Calculated properties

PdTeO4 [C2/c]
functional: MGGAC
mean electron effective mass: 1.59 m_e

BaLiAs [P-6m2]
functional: PBEsol on HSE06 bands with spin–orbit coupling
electron mobility at 300 K (mean over directions): 176.1 cm²/(V s)
electron mobility at 300 K (in the basal plane): 118.6 cm²/(V s)
electron mobility at 300 K (along c): 291.2 cm²/(V s)
hole mobility at 300 K (mean over directions): 72.92 cm²/(V s)
hole mobility at 300 K (in the basal plane): 33.62 cm²/(V s)
hole mobility at 300 K (along c): 151.5 cm²/(V s)

Al2Nb3 [P4/mbm]
functional: DFT-r2SCAN
formation energy: -0.34 eV/atom

Sc4AgZn [P4/mmm]
functional: DFT-HSE06
density of states within about 0.2 eV of the Fermi level: 0.966 states/eV per atom